[RPBE on rescaled r2SCAN geometries] hexagonal NbN (space group P-6m2, hexagonal), bound C–vacancy pair, with the vacancy on the Nb site,, C next to 1 N, host N displaced off the lattice sites, including the vacancy's formation, C taken from CH4 with release of H2, removed Nb referred to the pure element (remark: not checked against measurements): solution energy (without zero-point energy) = 7.34 eV, solution energy (with zero-point energy from r2SCAN) = 6.83 eV
[r2SCAN+rVV10] initially unpassivated silicon (111), 2×2 adatom model with rest atoms, after adsorbing 2.6 bromine atoms per nm², 1.53 nm² cell (remark: this method missed its lab check on level shifts): shift of the vacuum level from the unmodified surface (against the potential deep in the slab) = 0.29 eV
[LAK on r2SCAN geometries] amorphous In-Zn-O with In:Zn = 1:5, In atom (bonded to 5 O; to 6 O without the defect; 2.56 Å from the defect) at an O vacancy holding one H (charge -1; as H on metal; the missing O was bonded to 2 In and 1 Zn; nearest metals In at 1.7 Å, Zn at 1.8 Å, In at 2.6 Å, Zn at 2.8 Å and In at 3.0 Å) (remark: such values missed their lab check, which had only other elements; a learned potential made the glass; it may ionize in a larger cell; metals trap two of the electrons, and in HSE06 such forms are almost never as stable as charge +1): quadrupole coupling C_Q of ¹¹⁵In = 248 MHz
[r2SCAN on r2SCAN+rVV10 geometries] non-crystalline SrTiO3, reaction Sr-O + NH3 → Sr-NH2 + H-O of one molecule with one Sr-O bond, lowest found in a search over such bonds (remark: the same calculation in r2SCAN+rVV10 missed its lab check on reaction energies; a learned potential made the glass; the search is unsure in glasses with a metal; the attacked bond doesn't fully break): reaction energy (from the free gas and the empty glass, negative if favourable) = 0.41 eV
[r2SCAN on HSE06 geometries] 2H-AlN, Ti–Sc defect pair (Ti_Al–Sc_Al), charge 0, spin 1/2, about Cs symmetry, nucleus: Al with 4 N at 1.85 to 1.90 Å, 3.19 Å from the atom with the most spin, mean of 2 alike: quadrupole coupling eQVzz/h of ²⁷Al = 2.46 MHz, net spin on the atom (in its Voronoi cell) = 0.005 electrons
[rev-vdW-DF2] NiCl2 adsorbed on the (110) face of NiAl terminated by both aluminum and nickel and already bearing 22.4 nickel adatoms per square nanometer, 0.94 nm² cell (remark: the surface itself rearranges; the layer rearranges into a higher form than its reference, and a lower one may exist; an adsorbed state may be short-lived): shortest bond from adsorbate Ni to surface Ni = 2.40 Å, shortest bond from adsorbate Cl to surface Ni = 2.18 Å, longest Ni-Cl bond length within the adsorbate = 2.31 Å
[rev-vdW-DF2//r2SCAN+rVV10] (0001)-oriented β-Si3N4 covered by NH2 and NH species at respective areal densities of 6.0 and 6.0 per nm², etch step (*N)2(*NH)SiF + HF(g) → (*N)2SiF2···*NH2 (HF adding across the Si-N back bond (to *NH); biaxially strained by +2%), 1.56 nm² cell (remark: not checked against measurements): adsorption energy before reaction (negative if bound) = -0.76 eV
[DFT-r2SCAN] amorphous Ga-Zn-O with Ga:Zn = 2:1, Zn atom (bonded to 3 O and 1 H; to 4 O without the defect; 1.90 Å from the defect) at interstitial H (charge -1; as H on metal; nearest metals Ga at 1.6 Å, Zn at 1.9 Å, Ga at 3.0 Å, Ga at 3.3 Å and Ga at 3.6 Å) (remark: such values missed their lab check; a learned potential made the glass; usually not the lowest form at this charge; includes a lasting rearrangement of the glass): quadrupole coupling C_Q of ⁶⁷Zn = 35.4 MHz, field-gradient asymmetry η = 0.69
[RPBE//r2SCAN+rVV10] hydroxylated bixbyite In2O3(111), OH_br density = 3.4 nm⁻² (br = bridging), reaction OH* + tBuOH → OtBu* + H2O (surface group's replacement), 1.78 nm² cell (remark: not checked against measurements; the barrier may be largely the molecule's release from another site; the product isn't quite the equation's): activation barrier (from the adsorbed state) = 0.40 eV, transition-state energy (relative to the separated reactants) = 0.22 eV, reverse barrier (from the adsorbed products) = 0.00 eV, overall barrier (largest rise from any state to a later one, desorption included) = 0.47 eV
[transition-state theory with Eckart tunneling on PBE0-D3(BJ)//ωB97X-D3(BJ)] gas-phase formation of HfHF3 and SiF(CH3)3 from HfF4 and SiH(CH3)3 via ligand exchange (remark: not checked against measurements): log10 of the rate constant in cm³ molecule⁻¹ s⁻¹ (100 °C, high-pressure limit) = -25.4, log10 of the rate constant in cm³ molecule⁻¹ s⁻¹ (200 °C, high-pressure limit) = -23.1, log10 of the rate constant in cm³ molecule⁻¹ s⁻¹ (300 °C, high-pressure limit) = -21.6, log10 of the rate constant in cm³ molecule⁻¹ s⁻¹ (400 °C, high-pressure limit) = -20.5
[HISS] H at an interstitial site near the interface between (0001)-oriented 4H-SiC and its Al2O3 overlayer, 0.4 Å into the amorphous Al2O3 from interface 2, the C face, (000-1), of 4H-SiC against Al2O3, bonded to 1 C at charge +1, bonded to 1 C at charge -1 (remark: one site in one model; shallow levels aren't counted; includes a wider rearrangement of the stack): stable charge with the Fermi level at the VBM of 4H-SiC = 1 e, stable charge with the Fermi level at the CBM of 4H-SiC = -1 e
[r2SCAN+rVV10] BPSG with an atomic ratio B:P:Si = 3:2:14 (modeled as Si28B6P4O75), reaction Si-O + HCl → Si-Cl + H-O of one molecule with one Si-O bond, at one 1.6 Å bond picked for a low product, with the attacked Si bonded to 4 O, and the leaving O to 1 B and 1 Si at an angle of 140° to the bond (remark: barely checked against measurements; the glass is a bond-switching model; probably about 0.2 eV too low, to judge by coupled cluster on molecules): transition-state energy (relative to the free gas and the empty glass) = 1.48 eV, activation barrier (from the molecule's lowest state beside the bond) = 1.90 eV
[HISS] an O vacancy with added 2 Cl near the interface of amorphous Al2O3 on amorphous InGaZnO4, 0.6 Å into the amorphous Al2O3 from interface 1 (remark: one site in one model; a lower structure may be missing; its depth differs with its charge; not checked against measurements): binding energy (positive if bound) relative to 2 free Cl atoms (charge +2 before and after) = 0.48 eV, binding energy (positive if bound) relative to 2 free Cl atoms (Fermi level at the VBM of amorphous InGaZnO4) = 0.48 eV
[harmonic transition-state theory on optB88-vdW//rev-vdW-DF2] the reaction Ta(CH3)3Cl2* → Ta(CH3)3Cl* + Cl* on Al-terminated Al3Ta(110) precovered with 5.0 C2H5 per nm², 1.4 nm² cell (remark: the same calculation in rev-vdW-DF2 missed its lab check on clean surfaces' barriers; the barrier may be too high, as the path starts above the reactants' lowest state; the layer rearranges into a higher form than its reference, and a lower one may exist; may be too fast, as any rise to the separated fragments isn't counted): log10 of the forward rate constant in s⁻¹ (200 °C) = 1.6, log10 of the forward rate constant in s⁻¹ (300 °C) = 3.7, log10 of the forward rate constant in s⁻¹ (400 °C) = 5.2, log10 of the reaction probability per collision from the gas (300 °C, if the layer doesn't block it) = -8.6
[HSE06 on r2SCAN geometries] rearranged form of bare monoclinic HfO2(001), then modified (O replaced by S: 8.5 per nm²), recoil ejection of HfS from the surface, kick along the outward normal to the group HfS as a whole with ligands that it shared with its neighbours, which has 2 Hf-O, 3 Hf-S and 1 S-Hf bonds to the surface and whose Hf lies 1.38 Å below the highest atom, 1.06 nm² cell at 0 K (remark: not checked against measurements): frozen-atom removal energy (to take neutral HfS far away with every atom frozen) = 14.68 eV
[LDA on r2SCAN+rVV10 geometries] tetragonal PbTiO3(001) film (space group P4mm) between two short-circuited RuO2-terminated SrRuO3(001) electrodes, 17 cation planes thick, ending in PbO, cubic perovskite SrRuO3 strained to fit the film, abrupt single-domain model, with La in place of all the outermost cations at its top interface, polarized away from the top interface (remark: not checked against measurements; sensitive to spin; carriers spilled into the film in r2SCAN+rVV10, so barriers and fields reflect a pinned band edge, not the interface; a band edge is near the Fermi level in r2SCAN+rVV10, so carriers may spill into the film in the reference capacitor): shift of the top interface's electron barrier from the stoichiometric interface's = -0.54 eV
[rev-vdW-DF2] COOH(ads) on C6H6-precovered Mo(110) with a C6H6 areal density of 1.7 × 10^14 cm⁻², 1.75 nm² cell (remark: this method missed its lab check on clean surfaces): formation energy (against H2O(g), CH4(g) and H2(g)) = 0.51 eV
[HSE06 on r2SCAN geometries] cubic diamond (Fd-3m) with 1.56% substitution of C by Sb (dopant density 2.8×10²¹ cm⁻³), periodic array of neutral dopants, at the undoped r2SCAN lattice, no spin-orbit coupling (remark: not checked against measurements): Fermi level above the conduction band edge (undoped host with as many electrons in jellium) = 0.442 eV
[DFT-r2SCAN] amorphous multicomponent oxide with In, Ga and Zn cations in a mole ratio of 1:2:1, Ga atom (bonded to 4 O; 3.76 Å from the defect) at interstitial H (charge -1; as a hydroxyl; nearest metals Zn at 2.5 Å, Zn at 2.5 Å, Ga at 2.6 Å, Ga at 2.6 Å and Ga at 2.9 Å) (remark: such values missed their lab check; a learned potential made the glass; metals trap two of the electrons, and in HSE06 such forms are almost never as stable as charge +1; includes a lasting rearrangement of the glass): quadrupole coupling C_Q of ⁷¹Ga = 13.9 MHz, field-gradient asymmetry η = 0.86
[DLPNO-CCSD(T)/CBS//B3LYP-D4 plus ωB97M-V/SMD solvation] the aqueous reaction H2O2 + SiF2(OH)(CH2SiH3) → H2O + SiF2(OH)(OCH2SiH3), undissociated molecules at 1 mol/L in pure water, no explicit solvent (remark: checked against only a few measurements): Gibbs energy of reaction at 25 °C = -306.1 kJ/mol
[DFT-r2SCAN] amorphous Ga-Zn-O with Ga:Zn = 1:2, Ga atom (neighbours O at 1.84, 1.86 and 1.87 Å; H at 1.66 Å; nearest metal Zn at 2.71 Å; 1.66 Å from the defect) at an O vacancy holding one H (charge +1; as H on metal; the missing O was bonded to 1 Ga and 2 Zn; nearest metals Ga at 1.7 Å, Zn at 1.9 Å, Zn at 3.3 Å, Zn at 3.3 Å and Ga at 3.3 Å) (remark: not checked against measurements; a learned potential made the glass; without the cell's charged background, about 0.2 eV higher per unit of positive charge; with the core hole its sign may differ): initial-state Ga 1s binding-energy shift (relative to its element's mean in the defect-free film) = 0.87 eV, initial-state Ga 1s binding-energy shift (relative to the same atom without the defect) = 0.73 eV
[r2SCAN on HSE06 geometries] cubic C (space group Fd-3m, cubic), C–Al defect pair (C_i–Al_C), charge -2, spin 1/2, about Cs symmetry, nucleus: C with 4 C at 1.43 to 1.60 Å, 2.25 Å from the atom with the most spin, mean of 2 alike (remark: in a test radical the isotropic part was over 25% off the all-electron value): isotropic ¹³C hyperfine coupling a = 36.7 MHz, axial ¹³C hyperfine coupling b (A∥ = a + 2b) = 3.38 MHz
[r2SCAN+rVV10] hydroxylated m-ZrO2(001) with 7.5 bridging OH/nm², gain peak (mostly the antisymmetric deformation of CH3 bonded to Si) in the infrared difference spectrum (after less before, reacting groups only, field normal to the surface, 20 cm-1 line width) of the step O-H* + SiMe3(NMe2) → O-SiMe3* + HNMe2, 1.1 nm² cell (remark: such values missed their lab check in r2SCAN+rVV10; the product may have lower forms): harmonic wavenumber = 1464 cm-1
[PBEsol ΔSCF on HSE06 geometries] a-HfO2-coated a-InGa3Zn2O8, Hf atom (bonded to 6 O at 1.98 to 2.22 Å; 2.0 Å from the defect's centre; at the interface) at an O vacancy with added 2 H (charge +4; 1.0 Å into the amorphous HfO2 from the interface) in a stack (remark: atoms' shifts narrowly missed their lab check; one small model of the interface; includes a wider rearrangement of the stack; the passivant doesn't stay bonded at the defect; the frozen core made Hf's shifts 21% too large in test molecules): core-level Hf 4f binding-energy shift (relative to the mean line inside the amorphous HfO2 without the defect) = 0.42 eV, initial-state part of the Hf 4f shift (relative to the mean line inside the amorphous HfO2 without the defect) = 0.31 eV, final-state (screening) part of the Hf 4f shift (relative to the mean line inside the amorphous HfO2 without the defect) = 0.11 eV
[LAK ΔSCF on r2SCAN geometries] amorphous In-Ga-Zn oxide (In:Ga:Zn = 5:1:6), O atom (of those within 4 Å) whose 1s level changes most at an O vacancy holding one H (charge -1; with two electrons trapped on metals) (remark: not checked against measurements; a learned potential made the glass; most sites may ionize in a larger cell; some sites aren't minima in HSE06; some sites include a lasting rearrangement of the glass; most sites are probably less stable than at charge +1): scatter (1σ) of the core-level O 1s binding-energy shift (over 28 sites) = 0.56 eV
[r2SCAN ΔSCF] metal-insulator-metal stack (amorphous SiO2, Mo(110) electrodes, O excess of 1.8 atoms/nm²), Si atom (bonded to 3 O at 1.65 to 1.71 Å and 1 C at 1.84 Å; bonded to the added C; 3.0 Å into the amorphous SiO2 from the electrode's outer plane) at C on O's site (1.4 Å outside the electrode's outer plane) in a stack (remark: atoms' shifts narrowly missed their lab check; one small model of the interface; the stack has a lower, rebuilt form; the shift's zero is unsure by a few tenths of an eV; the frozen core made Si's shifts 12% too large in test molecules): core-level Si 2p binding-energy shift (relative to the mean line 3 to 5.5 Å from the metal in the amorphous SiO2 without the defect) = -1.70 eV
[DFT-PBEsol] α-cristobalite SiO2(101) with 4.9 single silanols per nm², band of the O-H stretch of hydrogen-bonded OH bonded to Si (one mode per cell) at the reacting site after the step O-Hf(OMe)3* → O-HfH(OMe)2* + H2C=O (earlier: Hf(OMe)4 monomer binds at O-H and loses OMe as MeOH), 1.6 nm² cell (remark: another conformer than in r2SCAN+rVV10; the product may have lower forms): mean length of the stretching bonds = 1.006 Å
[DFT-r2SCAN] Σ11 (113) symmetric tilt grain boundary about the [1-10] axis in fluorite CoSi2, with Mo substituting for Co, 1.07 solute atoms per nm² (remark: not checked against measurements): segregation energy from the same sort of site in bulk CoSi2 (negative if bound) (most stable site) = -1.75 eV
[rev-vdW-DF2//r2SCAN+rVV10] fluorinated (111) facet of bixbyite Y2O3 carrying 3.1 F per square nanometre, reaction Y(OCH3)2* + F* → Y vacancy + YF(OCH3)2(g) at a top Y atom (originally bonded to 3 O and 3 F), 1.94 nm² cell (remark: not checked against measurements): desorption energy of the etch product = 7.94 eV
[r2SCAN+rVV10] wurtzite Zn0.67Mg0.33O with gallium substituted on 4.17% of cation sites and a compensating cation-vacancy concentration of 2.08% of cation sites, stress-free, one quasi-random Zn29Mg16Ga2O48 cell: mean Bader charge of Zn = 1.28 e, mean Bader charge of Mg = 1.74 e, mean Bader charge of Ga = 1.91 e, mean Bader charge of O = -1.43 e
[r2SCAN on r2SCAN+rVV10 geometries] bare Ir(111), surface Ir atom (bonded to 9 Ir, and to W of the adsorbate; 0.1 Å above the adsorbate-free surface's top heavy atom) beside the adsorbed product of the step WCl5 → WCl4* + Cl*, coverage 0.98 per nm² (remark: the product may have lower forms): Bader charge of Ir (ground state) = -0.29 e, Bader charge of Ir (with the core hole, counting its charge) = -0.43 e
[DFT-r2SCAN] Hf at the Cu(111)/TaN(0001) coincidence interface with N-terminated WC-type TaN, one solute atom per 0.66 nm², matched at 4:3 surface cells, rotated by 30°, TaN strained by -0.6% and -0.6% (remark: not checked against measurements; an idealized interface, with no sites tried inside the TaN; may depend strongly on the coverage; the two sides sheared, so it depends on the coverage; the fracture surfaces are metastable): free-surface segregation energy from a substitutional site in bulk Cu (negative if bound) (solute on the TaN fracture surface) = -4.09 eV